When [CrCl$_2$(H$_2$O)$_4$]⁺ dissolved in water (octahedral quartet, three unpaired electrons) is calculated with B3LYP-D4/C-PCM with no outer waters, the bond length from Cr to Cl is 2.306 Å, the shortest bond length from Cr to water is 2.029 Å and the longest bond length from Cr to water is 2.034 Å.
When [CrO$_2$Cl(OH)] in aqueous solution (singlet tetrahedral complex) is calculated with B3LYP-D4/C-PCM with no outer waters, the bond length from Cr to Cl is 2.151 Å, the bond length from Cr to oxo is 1.560 Å and the bond length from Cr to hydroxide is 1.725 Å.